Simulation summary

## monoclinic HfO2, space group P21/c, with Ce substituted on 12.5% of the cation sublattice, clamped to the polar phase's (001) plane at -2% biaxial strain, in its own lowest orientation, one quasi-random Hf28Ce4O64 cell
r²SCAN+rVV10 results
remark: the monoclinic phase is strongly distorted
effective coordination number of Ce: 6.5
mean bond length of Ce: 2.240 Å
effective coordination number of Hf: 6.6
mean bond length of Hf: 2.114 Å
effective coordination number of O: 3.3
mean bond length of O: 2.127 Å